Computed values

ordered Mg₀.₅Zn₀.₅Se in P4̄m2, tetragonal, Sb_Se defect, an ordered alloy, with the pure elements as reservoirs
functional: rev-vdW-DF2 with HSE06 band edges
remark: not checked against measurements
defect formation energy at mid-gap: 3.04 eV
defect charge state q (EF at midgap): 0.00 e

H₃PO₄-mediated Si–N bond cleavage in the Si(OH)₃-NHSiH₃ cluster model of SiN_x in water, 1 further explicit water, etchant at 1 mol/L, associative path
functional: PBE0-D3(BJ)/SMD//B3LYP-D4
remark: this method missed its lab check; ωB97M-V's Si-N barriers are far below those from measured etch rates
overall free-energy barrier ΔG‡ (25 °C, largest climb from the reactants or any earlier minimum): 32.2 kJ/mol
log10 of the Eyring rate constant per bond (s⁻¹) at 25 °C and 1 M etchant: 7.2

Ru at the Σ7 (321)[-111] symmetric tilt grain boundary in fcc Cu, one solute atom per 0.96 nm²
functional: r²SCAN
remark: not checked against measurements
energy change on moving the solute from a substitutional site in bulk Cu to the free-surface site where cleavage leaves it: 0.36 eV

β-gallia in C2/m, monoclinic, Li_Ga-Fe_Ga complex, charge -2, spin 5/2, on the Ga site with 6 O at a mean 2.00 Å and the Ga site with 6 O at a mean 2.00 Å, about C1 symmetry, nucleus: O with 2 Ga at 1.82 to 1.92 Å and 1 Fe at 2.03 Å, 2.03 Å from the atom with the most spin
functional: r2SCAN on HSE06 geometries
remark: in a test radical the isotropic part was over 25% off the all-electron value
¹⁷O isotropic hyperfine coupling constant: -14.6 MHz
anisotropic ¹⁷O hyperfine coupling constant b (A∥ = a + 2b): -2.45 MHz

Ge(001)-(2×1)-H surface, reaction Si3H8(g) + H* → SiH3* + Si2H6(g) (exchange with a surface group; the two bonds swap partners) at a surface Sn atom next to Ge, 2.56 nm² cell
functional: ωB97M-V//r2SCAN+rVV10 with a CCSD(T) cluster correction
remark: not checked against measurements
E_ads before reaction (negative = bound): -0.59 eV
energy of reaction between isolated reactants and isolated products: -0.46 eV
E(adsorbed products) − E(separated reactants), before desorption: -0.85 eV
energy of desorption of the gaseous product: 0.39 eV

clean Mo(110) surface, F atom (bonded to C) of intact adsorbed CF3, coverage 0.89 per nm²
functional: RPBE ΔSCF on r2SCAN+rVV10 geometries
remark: its lab check passed, but had no case like this
F 1s BE (vs. EF, one-point calibration to experiment): 686.96 eV

intermetallic IrAl in Pm3̄m, cubic, Mo diffusion via vacancies, on Al's site, paired with a vacancy of Al
functional: r²SCAN
Bader charge on Mo at the saddle point: 1.06 e
Mo magnetic moment at the saddle point: 1.09 μB
relaxation volume at the saddle point: 7.5 Å^3
closest Mo-Ir contact in the saddle-point configuration: 2.27 Å

antiferrodistortive strontium titanium oxide, Sc_Ti-Na_Sr complex, charge -1, spin 1/2, about C1 symmetry, nucleus: Sc with 6 O at 2.03 to 2.09 Å, part of the defect, 4.32 Å from the atom with the most spin
functional: HSE06
remark: not checked against measurements; this charge is never the stable one; some of the distortion may be the host's own
CQ(⁴⁵Sc): 5.50 MHz
η: 0.88

ordered Hf₀.₅Zr₀.₅O₂ in Pc, monoclinic, Sc_Hf-F_O complex, polar orthorhombic phase, Hf and Zr in alternate (001) planes, charge -1, spin 1/2, on the O site with 2 Hf and 1 Zr at a mean 2.11 Å, about C1 symmetry, nucleus: Zr with 6 O at 2.08 to 2.27 Å and 1 F at 2.34 Å, with the most spin
functional: PBEsol on HSE06 geometries
Voronoi spin population of the atom: 0.338 electrons

Si₃H₈* → SiH₃SiH₂* + SiH₃* on Si-terminated CoSi₂(111) with 6.3 CH₂CHCH₂ nm⁻² preadsorbed, 1.12 nm² cell
functional: rev-vdW-DF2
remark: this method missed its lab check on clean surfaces' barriers; the surface itself rearranges; the search may have missed a lower arrangement of the layer; no saddle, and the path may rise further
activation energy along the proposed path, from the adsorbed reactant: 2.87 eV
apparent barrier along the proposed path, referenced to the gas-phase reactant: 2.42 eV

Ge-Ge scission by HF₂⁻(aq) (Ge model cluster: Ge(OH)F₂-GeH₃), 3 further explicit waters, etchant at 1 mol/L, associative path
functional: r2SCAN-D4/SMD//B3LYP-D4
remark: this method missed its lab check; the change with temperature is unreliable; B3LYP-D4 and ωB97M-V disagree, so the saddle may be misplaced; ωB97M-V's barriers for Ge and SiGe are far above those from measured etch rates
log10 of the Eyring rate constant per bond (s⁻¹) at 80 °C and 1 M etchant: -6.5

amorphous indium gallium zinc oxide with an atomic ratio of In:Ga:Zn = 1:3:2, O atom (neighbours Ga at 1.88 Å (which has 4 O), Ga at 1.90 Å (3 O), Ga at 1.91 Å (4 O); 1.79 Å from the defect) at an O vacancy (charge +1; the missing O was bonded to 3 Ga; nearest metals Ga at 2.1 Å, Ga at 2.5 Å, Ga at 2.6 Å, Zn at 2.7 Å and Ga at 3.5 Å)
functional: r²SCAN
remark: not checked against measurements; a learned potential made the glass; this form is never the stable one in HSE06
¹⁷O isotropic hfcc: -80.0 MHz
¹⁷O hyperfine tensor eigenvalue closest to zero: -68.0 MHz
intermediate-magnitude principal value of the ¹⁷O hyperfine tensor: -69.0 MHz
¹⁷O hyperfine coupling Azz (largest-magnitude principal value): -104 MHz

TaI₅* ⟶ TaI₄* + I* on a 6.5 nm⁻² I-precovered, Si-terminated TaSi₂(101̄2) surface, 1.53 nm² cell
functional: harmonic transition-state theory on r2SCAN+rVV10//rev-vdW-DF2
remark: the same calculation in rev-vdW-DF2 missed its lab check on clean surfaces' barriers; the surface itself rearranges; an adsorbed state may be short-lived; it may split as it lands; the search may have missed a lower arrangement of the layer; the barrier may be too low, as DFT didn't follow the whole path; may be too fast, as any rise to the separated fragments isn't counted
log10 kf(200 °C) in s⁻¹: -1.5
log10 kf(300 °C) in s⁻¹: 1.1
log10 kf(400 °C) in s⁻¹: 2.9

diffusion of the pair of substitutional Al and a vacancy on Si sites along the Σ3 (111)[1-10] symmetric tilt grain boundary in fluorite NiSi2
functional: r²SCAN
remark: not checked against measurements
defect segregation energy with respect to bulk NiSi₂ (negative = bound): 1.51 eV

hydroxylated α-Al2O3(0001), with 15.3 bridging OH per nm², band of the O-H stretch of hydrogen-bonded OH bonded to two Al (the higher in wavenumber of 2 such; 3 modes per cell) at the reacting site after the step O-H* + Si(nPr)Cl3 → O-Si(nPr)Cl2* + HCl, 1.4 nm² cell
functional: rev-vdW-DF2
remark: the product may have lower forms
mean internuclear distance r of the bonds taking part in the stretch: 0.973 Å

aqueous-phase Sn–O bond scission in the SnO₂ cluster model Sn(OH)₃-OSn(OH)₃ by HO₂⁻ without O–O cleavage in the anion, 3 further explicit waters, etchant at 1 mol/L, a path on which the metal first binds the new group
functional: r2SCAN-D4/SMD//B3LYP-D4
remark: this method missed its lab check; no saddle was found, so a constrained structure stands in for it; includes the metal's uptake of water; the metal may hold too few waters; forms with a further bridge, which can be much lower, were left out
ΔG(TS3, Sn–O cleavage) vs. separated reactants at 25 °C: -114.4 kJ/mol

Cu on Si's site near the interface of pseudomorphic Si0.75Ge0.25 on Si(001), 2.0 Å into the Si from interface 1, at a site bonded to 4 Si
functional: HSE06
remark: one site in one model; one charge is only metastable
Et − Ev (-2/-3), Si: 1.34 eV
thermodynamic transition level (-2/-3), energy below the conduction band minimum of Si: -0.21 eV

α-quartz SiO₂(0001) carrying 9.7 F/nm², where 4.2 O/nm² were each replaced by 2 F, 1.44 nm² cell
functional: HSE06//r2SCAN+rVV10
ΔE_vac vs. the unmodified surface (referenced to the potential deep in the slab): 0.03 eV

gaseous SbCl3(SMe2), name: trichloro(dimethyl sulfide)antimony
functional: ωB97M-V//ωB97X-D3(BJ)
E_cation(relaxed, weakly bound fragments) − E_cation(neutral geometry): -0.63 eV
change in anion energy upon geometry optimization from the neutral structure: -1.49 eV

T-phase (P4mm) PbZr₀.₅Ti₀.₅O₃ (001) layer between two grounded Pd (001) contacts, 17 cation planes thick, ending in (Zr,Ti)O2, ordered alloy, fcc Pd strained to fit the film, abrupt single-domain model, planes counted from the interface that the polarization points away from
functional: r2SCAN+rVV10
remark: not checked against measurements
cation–anion polar displacement along the film normal in cation plane 13: 0.32 Å
cation–anion polar displacement along the film normal in cation plane 14: 0.42 Å
cation–anion polar displacement along the film normal in cation plane 15: 0.33 Å
cation–anion polar displacement along the film normal in cation plane 16: 0.37 Å
cation–anion polar displacement along the film normal in cation plane 17: 0.36 Å

the aqueous oxidation of the Ge-H bond of GeH(GeH3)2-H (a cluster model of germanium) by Cl2, 3 further explicit waters, etchant at 1 mol/L, one-step oxidation
functional: LC-ωPBE-D3(BJ)/SMD//B3LYP-D4
remark: this method missed its lab check; no saddle was found, so a constrained structure stands in for it
Gibbs energy of the transition state relative to the separated reactants (Ge-Cl forms, H-O forms, Ge-H breaks, Cl-Cl breaks and H transfer, 25 °C): 18.4 kJ/mol

surface-bound CH₃C(CH₃)NCHCH₂ on aluminum-terminated Ni₂Al₃(101̄1)
functional: rev-vdW-DF2
shortest C-Al distance (adsorbate C, surface Al): 2.09 Å
shortest N-Al distance (adsorbate N, surface Al): 2.03 Å
r_max(C–C), adsorbate-internal bonds: 1.53 Å
largest C-N bond length inside the adsorbate: 1.49 Å

gaseous YCl2(OSiMe3), name: dichloro(trimethylsiloxo)yttrium
functional: binary-encounter-Bethe (BEB) theory on Hartree-Fock orbitals with an ωB97M-V threshold
remark: not checked against measurements
maximum total electron-impact ionization cross section: 23.1 Å²
peak position of the electron-impact ionization cross section: 73 eV

a-In-Ga-O (cation ratio In:Ga = 1:5), O atom (bonded to 3 Ga; 3.14 Å from the defect) at interstitial H (charge -1; as H on metal; nearest metals Ga at 1.6 Å, Ga at 2.3 Å, Ga at 2.4 Å, Ga at 2.8 Å and Ga at 3.0 Å)
functional: r²SCAN
remark: such values missed their lab check; a learned potential made the glass; usually not the lowest form at this charge
¹⁷O quadrupole coupling constant (C_Q): 4.63 MHz
quadrupole asymmetry parameter η: 0.17